Simulation summary

- AlGaPd (space group No. 216): r2SCAN enthalpy of formation -0.54 eV/atom
- Ga2BaGeSiO8 (space group No. 15), spin polarisation off: r2SCAN modulus of rigidity (G) 29.6 GPa, E 79 GPa
- In2Ir (space group No. 225): r2SCAN net spin moment 0.00 μ_B/atom
- Hf2Mo2N (space group P4/nmm): r2SCAN average volume per atom 15.2 Å³ per atom
- W2NiO7 (space group No. 13): r2SCAN+U+rVV10 enthalpy of formation -2.01 eV/atom
- BiCuVO6 (space group P-1): r2SCAN+rVV10 calculated Eg^dir 0.52 eV
- C15 Ni2La (space group No. 227), (311) slab, spin polarisation off: r2SCAN workfunction 2.49 eV
- CaTiRhAgBi3 (space group Pmm2): r2SCAN max. atomic moment 0.85 μB, modulus of the electron spin polarization P(EF) 5 %
- SrGe2 (space group No. 164), (01-11) slab: r2SCAN surface energy σ 0.60 J/m2
- CuOsO3 (space group I4122): r2SCAN+U net spin moment 0.00 μ_B/atom
- Ga3In2Cu3P2S6 (space group No. 115): AMSET (on r2SCAN's bands) electron mobility (μe) of the cell's absorber 678.3 cm²/(V s), hole mobility (μh) of the cell's absorber 26.7 cm²/(V s)
- Ba2Fe3O8 (space group No. 23), transition: Néel: HSE06 fit to orders, Monte Carlo T_N from exchange constants fitted to HSE06 energies of spin configurations 707 K
- ZrV2O5 (space group Cc): r2SCAN+U average volume per atom 11.3 Å³ per atom
- RhSiSb (space group No. 64): r2SCAN+rVV10 enthalpy of formation -0.25 eV/atom
- LaBiRuO5 (space group Imm2): r2SCAN+rVV10 net spin moment 0.00 μ_B/atom
- Ti4Fe2AlC5 (space group P63/mmc), double counting: fixed, bands: r2scan, kelvin: 600: r2SCAN+DMFT at 600 K with a fixed double counting percentage of magnetic-ion-derived states at the poorer edge of the DMFT gap Eg, reported as 0 if Eg is zero or set by a wide band 0.00 %
- Nb2PbBa5S10 (space group No. 42), (111) slab: r2SCAN surface energy σ 0.41 J/m2
- HfAl2Te5 (space group No. 62): r2SCAN+rVV10 net spin moment 0.00 μ_B/atom
- NiMn5Ti4Ge2 (space group No. 38): r2SCAN enthalpy of formation -0.36 eV/atom
- AlHgSc (space group No. 194): r2SCAN enthalpy of formation -0.42 eV/atom
- Li2Y2FeS5 (space group I4/mmm): r2SCAN enthalpy of formation -1.61 eV/atom
- Ni6Zn2Li8O15 (space group No. 139), (112) slab: r2SCAN surface energy σ 1.48 J/m2
- Ca3LaGaSb4 (space group Pca21): r2SCAN enthalpy of formation -1.10 eV/atom
- FeYN2 (space group No. 12): r2SCAN net spin moment 0.00 μ_B/atom
- Mn11Nb2Hf5Sc (space group No. 6): r2SCAN average volume per atom 16.4 Å³ per atom
- HgGeSb2 (space group No. 122): r2SCAN+rVV10 average volume per atom 31.0 Å³ per atom
- Ru2CaO6 (space group No. 62): HSE06 calculated Eg^dir 1.43 eV
- CsMg(BF4)3 (space group R-3): r2SCAN modulus of rigidity (G) 7 GPa, E 19 GPa
- Nd2Tb4O8(O2) (space group P2/m): r2SCAN+rVV10 (remark: 4f levels left out) calculated Eg^dir 4.46 eV
- GaCoCr2 (space group No. 10): r2SCAN ρ_calc 7.65 g cm⁻³, signed distance to the hull of all other phases (positive above) 0 meV/atom, cohesive energy per atom 3.73 eV/atom, N(EF) 0.37 per eV per atom
- SnCuCaS2 (space group No. 6): r2SCAN average volume per atom 21.8 Å³ per atom
- LuCa2S3 (space group No. 164): r2SCAN average volume per atom 21.6 Å³ per atom